hydroxylated α-Al2O3(0001), with 15.3 bridging OH per nm², band of the symmetric Mo-F stretch of F bonded to Mo (one mode per cell) at the reacting site after the step O-MoF5* + H2O → O-MoF4(OH)* + HF (earlier: MoF6 binds at O-H and loses F as HF), 1.4 nm² cell by rev-vdW-DF2 (remark: such values missed their lab check in r2SCAN+rVV10; the product may have lower forms; less sure, as it couples to atoms that were held) → harmonic wavenumber 614 cm-1
amorphous In-Ga oxide (In:Ga = 2:1), O atom (bonded to 1 In and 3 Ga; to 1 In and 2 Ga without the defect; 3.89 Å from the defect) at interstitial H (charge -1; as a hydroxyl; nearest metals In at 2.4 Å, In at 2.5 Å, In at 2.5 Å, In at 2.9 Å and Ga at 3.2 Å) by HSE06 on r2SCAN geometries (remark: such values missed their lab check; a learned potential made the glass; it may ionize in a larger cell; metals trap two of the electrons, and in HSE06 such forms are almost never as stable as charge +1; includes a lasting rearrangement of the glass) → quadrupole coupling C_Q of ¹⁷O 3.51 MHz
InGaZnO₄ (space group P2/m, No. 10), interstitial hydrogen atom next to an indium-site vacancy, cation-ordered model, 6-fold O-coordinated In site, mean neighbour distance 2.19 Å, spin moment 2 μB at charge +2 and 1 μB at charge +1 by r2SCAN (remark: the same atoms are lower as another defect; one charge would lose its carrier to a band; such values missed their lab check) → relaxation energy (charge +1, from the geometry of charge +2) 1.54 eV
Hf-O bond breaking by HF₂⁻(aq) in HfO₂ modeled as a Hf(OH)₃-OHf(OH)₃ cluster, microsolvated by 3 extra waters, 1 mol/L etchant, metal binds the entering ligand first by ωB97M-V/SMD//B3LYP-D4 (remark: this method missed its lab check; includes the metal's uptake of water; the metal may hold too few waters; forms with a further bridge, which can be much lower, were left out) → Gibbs energy of the product complex relative to the separated reactants (25 °C) -164.9 kJ/mol
bare Ru(0001), band of the rock of CH2 bonded to C and two Ru (mixed with the twist of CH2 bonded to C and two Ru; wag of CH2 bonded to C and two Ru; the 2nd highest in wavenumber of 3 such; one mode per cell) at the reacting site after the step Et* → CH2=CH2* + H* (earlier: Et is adsorbed alone), 1.0 nm² cell by r2SCAN+rVV10 (remark: not checked against measurements; the product may have lower forms) → infrared intensity (per cell, field normal to the surface) 0.0 km/mol
HBr(ads) → Br(ads) + H(ads) on Mo(321) with 7.2 Br atoms per nm² preadsorbed, cell cross-section 1.11 nm^2 by optB88-vdW//rev-vdW-DF2 (remark: the same calculation in rev-vdW-DF2 missed its lab check on clean surfaces' barriers; the saddle is mainly another motion than the bond's breaking; the clean surface's value is doubtful) → energy of the transition state less that on the clean surface, both relative to the gas 0.33 eV
monoclinic HfO₂, yttrium on the hafnium site next to niobium on the hafnium site, charge +1, spin 1/2, about C1 symmetry, nucleus: Nb with 7 O at 1.88 to 2.24 Å, part of the defect, 3.71 Å from the atom with the most spin by HSE06 → net spin on the atom (in its Voronoi cell) -0.001 electrons, net d spin on the atom (in its PAW sphere) -0.001 electrons
pristine MgO (100) facet, F atom (bonded to C; F-C 1.31 Å; one of 2 alike) of intact adsorbed hexafluorobutadiene, surface coverage 0.71 nm⁻² by HSE06 ΔSCF on r2SCAN+rVV10 geometries (remark: its lab check passed, but had no case like this; at best metastable, as a reacted form is lower) → core-level F 1s binding energy (from the vacuum level of the adsorbate-free surface, calibrated to one measured line) 692.77 eV
non-crystalline In-Zn oxide of metal composition In:Zn = 1:5, Zn atom (bonded to 4 O; 3.53 Å from the defect) at interstitial H (charge -1; as H on metal; nearest metals In at 1.8 Å, Zn at 2.7 Å, In at 2.8 Å, Zn at 2.9 Å and Zn at 2.9 Å) by r2SCAN (remark: not checked against measurements; a learned potential made the glass; usually not the lowest form at this charge; includes a lasting rearrangement of the glass; without the cell's charged background, about 0.2 eV higher per unit of positive charge; with the core hole its sign may differ) → initial-state Zn 1s binding-energy shift (relative to its element's mean in the defect-free film) -0.17 eV, initial-state Zn 1s binding-energy shift (relative to the same atom without the defect) 0.04 eV
H-covered GaP(001)-2×2, neutral N atom on P's site, one H on each dimer, 1.18 nm² cell by HSE06-D3(BJ)//r2SCAN+rVV10 (remark: r2SCAN+rVV10 missed its lab check) → segregation energy from the ninth atomic layer to the top atomic layer (a covered site) (negative if favourable) -0.50 eV, segregation energy from the ninth atomic layer to the top atomic layer (a threefold site next to one anion) (negative if favourable) -0.29 eV, segregation energy from the ninth atomic layer to the third atomic layer (negative if favourable) -0.68 eV, segregation energy from the ninth atomic layer to the fifth atomic layer (negative if favourable) -0.03 eV, segregation energy from the ninth atomic layer to the seventh atomic layer (negative if favourable) -0.17 eV
CH₃N(CH₃)CH₂CH₂NCH₂* → CH₃N(CH₃)CH₂CH₂N* + CH₂* on Co/Si-terminated CoSi₂(110) by harmonic transition-state theory on RPBE//rev-vdW-DF2 → log10 of the forward rate constant in s⁻¹ (200 °C) 4.0, log10 of the forward rate constant in s⁻¹ (300 °C) 5.6, log10 of the forward rate constant in s⁻¹ (400 °C) 6.7, log10 of the backward rate constant in s⁻¹ (300 °C, per site at unit coverages) -2.6, log10 of the reaction probability per collision from the gas (300 °C) -6.7
Se-doped AlSb (F-43m, 2.7×10²⁰ cm⁻³, 1.56% of Sb sites substituted), non-SOC calculation, ordered array of charge-neutral dopants, undoped r2SCAN+rVV10 cell parameters by LAK on r2SCAN geometries (remark: not checked against measurements) → theoretical band gap of the undoped host 1.645 eV
NbAl₃ (space group I4/mmm, No. 139), migration of the helium interstitial, fast-diffusion direction, parallel to the (001) plane by r2SCAN+rVV10 + harmonic transition-state theory on rescaled r2SCAN geometries and vibrations (remark: not checked against measurements; one hop wasn't confirmed by a DFT saddle, so a barrier may be higher; most of the impurity would be trapped at vacancies, so a measured diffusivity would be lower) → log10 of the diffusivity in m²/s (100 °C) -17.3, log10 of the diffusivity in m²/s (400 °C) -12.1, log10 of the diffusivity in m²/s (800 °C) -9.7, activation energy of diffusion (Arrhenius slope at 400 °C) 0.86 eV, log10 of the diffusion prefactor D0 in m²/s (400 °C) -5.7
amorphous GeSe with one added Ni atom, q = +1, ensemble mean over amorphous models, lowest-energy site in each by r2SCAN (remark: this method missed its lab check; a learned potential made the glass; charge or spin leaves the guest in some cells) → distance from Ni to its nearest atom 2.30 Å
aqueous [Cu(C₁₀H₁₂N₂O₈)(OH)]³⁻ ion, distorted octahedral, doublet, ligand bound by 2 amine N and 3 carboxyl O; ligand, in any protonation state: ethylenediaminetetraacetate by ωB97M-V/SMD//B3LYP-D4 with no outer waters → lowest Wiberg bond order from Cu to the ligand's carboxyl O 0.07, highest Wiberg bond order from Cu to the ligand's carboxyl O 0.17, lowest Wiberg bond order from Cu to the ligand's amine N 0.04, highest Wiberg bond order from Cu to the ligand's amine N 0.18, Wiberg bond order from Cu to hydroxide 0.29
hexagonal La₂O₃ (space group P3̄m1, No. 164), yttrium on the lanthanum site next to yttrium on the lanthanum site, charge -1, spin 1/2, about C1 symmetry, nucleus: Y with 7 O at 2.23 to 2.78 Å, part of the defect, 7.2 Å from the atom with the most spin by DD-PBE0 on HSE06 geometries (remark: the defect's images may have set the spin's place; the isotropic part lacks core polarization) → isotropic ⁸⁹Y hyperfine coupling a 0.13 MHz, axial ⁸⁹Y hyperfine coupling b (A∥ = a + 2b) 0.02 MHz
N₂ on the rutile TiO₂ (110) surface, bare, adsorbed as the whole molecule, 0.87 per square nanometre by r2SCAN+rVV10 → net Bader charge on the adsorbate 0.01 e, vacuum level shift on adsorption -0.22 eV
GaP, arsenic on the gallium site, global-minimum configuration found for each charge state by HSE06 (remark: not checked against measurements) → isotropic principal value of the elastic dipole (positive if it expands the crystal) (charge +1, Fermi level at the valence band top) 3.4 eV
migration of the F atom deeper into Pd at its (111) surface, the most weakly bound atom of an adsorbed layer of 5.0 F atoms/nm² (3 per cell), with the others left on the surface, from its most stable site on the surface to that 2.15 to 4.3 Å deep by r2SCAN+rVV10 + harmonic transition-state theory on rescaled rev-vdW-DF2 geometries and vibrations (remark: not checked against measurements; the saddle leads to a state with a displaced host atom) → log10 of the rate constant in s⁻¹ (200 °C) -22.6, log10 of the rate constant in s⁻¹ (300 °C) -16.5, log10 of the rate constant in s⁻¹ (400 °C) -12.2
Ni₂Al₃ (space group P3̄m1, No. 164), bound N–vacancy pair, with the vacancy on the Ni site,, nitrogen with 4 Al in its first coordination shell by r2SCAN+rVV10 on rescaled r2SCAN geometries (remark: not checked against measurements; the lowest interstitial has a host atom off its site, which may take a high barrier to reach; in the undisturbed crystal it would dissolve less, bind to vacancies more strongly and perhaps move faster) → binding energy of interstitial N to the vacancy (positive if they attract, without zero-point energy) 1.23 eV, binding energy of interstitial N to the vacancy (positive if they attract, with zero-point energy from r2SCAN) 1.23 eV
non-crystalline In-Ga oxide of metal composition In:Ga = 1:5, O atom (bonded to 3 Ga; 2.51 Å from the defect) at an O vacancy (charge 0; the missing O was bonded to 3 Ga; nearest metals Ga at 1.4 Å, Ga at 1.7 Å, Ga at 2.8 Å, Ga at 3.1 Å and Ga at 3.3 Å) by HSE06 on r2SCAN geometries (remark: such values missed their lab check; a learned potential made the glass; includes a lasting rearrangement of the glass) → quadrupole coupling C_Q of ¹⁷O 6.82 MHz
OH-terminated α-cristobalite SiO₂(101) with 4.9 single Si-OH groups per nm², band of the rock of SiH3 bonded to O (2 modes per cell) at the reacting site after the step O-H* + SiH3(NiPr2) → O-SiH3* + HNiPr2, supercell cross-section 1.6 nm² by r2SCAN+rVV10 (remark: such values missed their lab check in r2SCAN+rVV10; the product may have lower forms; less sure, as it couples to atoms that were held) → harmonic wavenumber (intensity-weighted mean) 745 cm-1, harmonic wavenumber with D in place of H 560 cm-1
hydroxylated cubic bixbyite In₂O₃(111) with 3.4 bridging OH groups per nm², reaction O-InMe2* + H2O2 → O-InMe(OMe)* + H2O (oxidant's insertion; following O-H* + InMe3 → O-InMe2* + CH4; the grafted In is bonded to one O and one OH of the surface), periodic surface cell, 1.78 nm² by transition-state theory on HSE06-D3(BJ)//r2SCAN+rVV10 (remark: not checked against measurements; a higher saddle may lie on the way; a lower path may exist; other bonds change too; the barrier may be largely the molecule's release from another site) → log10 of the rate of crossing the barrier in s⁻¹ (from the gas at 1 Torr, per free site, 300 °C) -3.5, log10 of the rate of crossing the barrier in s⁻¹ (from the gas at 1 Torr, per free site, 400 °C) -2.9, log10 of the rate constant of crossing the barrier in s⁻¹ (from the adsorbed state, 100 °C) -11.7, log10 of the rate constant of crossing the barrier in s⁻¹ (from the adsorbed state, 200 °C) -6.5, log10 of the rate constant of crossing the barrier in s⁻¹ (from the adsorbed state, 300 °C) -3.2, log10 of the rate constant of crossing the barrier in s⁻¹ (from the adsorbed state, 400 °C) -0.8
GeH₄ adsorbate on the (110) face of fluorinated rutile SnO₂, 4.7 terminal F/nm² and 4.7 bridging F/nm², adsorbed as the whole molecule, 0.78 per square nanometre by r2SCAN+rVV10 (remark: not checked against measurements; depends on the slab's thickness; at best metastable, as a reacted form is lower in r2SCAN+rVV10) → adsorption energy (negative if bound) -0.22 eV
short-circuited RhAl(001)/wz-Zn₀.₆₇Mg₀.₃₃O(0001)/RhAl(001) heterostructure with each electrode terminated by its Rh plane, 8 cation monolayers, alloy ordered with zigzag chains of the minor cation, misfit taken up by straining the CsCl-type RhAl, atomically abrupt interfaces, no domain walls by LDA on r2SCAN+rVV10 geometries (remark: not checked against measurements; the electrode is strained by up to 5.8%; a band edge may be pinned at the Fermi level) → out-of-plane electric field in the film (negative if it opposes the polarization) 1.5 MV/cm
amorphous In-Ga-Zn oxide (In:Ga:Zn = 5:1:3), O atom (bonded to 3 In and 1 Zn; to 3 In without the defect; 2.96 Å from the defect) at an O vacancy holding one H (charge -1; as H on metal; the missing O was bonded to 2 In and 2 Zn; nearest metals In at 1.7 Å, In at 2.0 Å, Zn at 2.3 Å, Zn at 2.9 Å and Ga at 3.6 Å) by r2SCAN (remark: such values missed their lab check; a learned potential made the glass; it may ionize in a larger cell; metals trap two of the electrons, and in HSE06 such forms are almost never as stable as charge +1) → quadrupole coupling C_Q of ¹⁷O 2.91 MHz, field-gradient asymmetry η 0.09
Ti substituting for Al at the coincidence interface of Al3Sc(111) with N-terminated TiN(111), substituting on the most open Al site, one solute atom per 0.87 nm², matched at 1:4 surface cells, rotated by 0°, TiN strained by -3.4% and -3.4% by r2SCAN (remark: not checked against measurements; an idealized interface, with no sites tried inside the TiN) → segregation energy from a substitutional site in bulk Al3Sc (negative if bound) 0.01 eV
bare Rh(111), Cl atom (in Cl4W; bonded to W, and to Rh of the surface; one of 3 alike) of the adsorbed product of the step WCl5 → WCl4* + Cl*, coverage 1.01 per nm² by PBEsol ΔSCF on r2SCAN+rVV10 geometries (remark: not checked against measurements; the product may have lower forms) → core-level Cl 2p3/2 binding-energy shift (relative to Cl bonded to H in gaseous HCl, after adding the adsorbate-free surface's work function) -3.36 eV
a-InGaZnO (In:Ga:Zn = 1:3:6), Ga atom (bonded to 4 O; 3.11 Å from the defect) at an O vacancy (charge +2; the missing O was bonded to 1 Ga and 3 Zn; nearest metals Zn at 2.2 Å, Ga at 2.3 Å, Zn at 2.5 Å, Zn at 2.6 Å and Ga at 3.1 Å) by r2SCAN (remark: such values missed their lab check; a learned potential made the glass; includes a lasting rearrangement of the glass) → quadrupole coupling C_Q of ⁷¹Ga -18.0 MHz, field-gradient asymmetry η 0.57
gas-phase formation of TaH₄Br and HBr from TaH₃Br₂ and H₂ by protonolysis by collision-limit rate theory on CCSD(T)//ωB97X-D3(BJ) (remark: the same calculation in ωB97M-V missed its lab check on rates; no saddle was found, and the real rate may be far lower) → log10 of an upper bound on the rate constant in cm³ molecule⁻¹ s⁻¹ (100 °C, high-pressure limit) -36.7, log10 of an upper bound on the rate constant in cm³ molecule⁻¹ s⁻¹ (200 °C, high-pressure limit) -30.6, log10 of an upper bound on the rate constant in cm³ molecule⁻¹ s⁻¹ (300 °C, high-pressure limit) -26.6, log10 of an upper bound on the rate constant in cm³ molecule⁻¹ s⁻¹ (400 °C, high-pressure limit) -23.8
In/Gd co-doped rocksalt AlN with 8.33% In and 8.33% Gd on the cation sites, 0 GPa, Al₄₀In₄Gd₄N₄₈ quasirandom supercell, single configuration by PBEsol (remark: the same calculation in r2SCAN+rVV10 missed its lab check) → energy relative to the wurtzite phase 344.8 meV per formula unit
amorphous In-Zn oxide (In:Zn = 5:1), O atom (bonded to 3 In and 1 Zn; 3.71 Å from the defect) at an O vacancy (charge 0; the missing O was bonded to 3 In; nearest metals In at 1.8 Å, In at 1.9 Å, In at 2.2 Å, Zn at 3.4 Å and Zn at 3.5 Å) by r2SCAN (remark: such values missed their lab check; a learned potential made the glass; it may ionize in a larger cell; includes a lasting rearrangement of the glass) → quadrupole coupling C_Q of ¹⁷O 1.90 MHz, field-gradient asymmetry η 0.04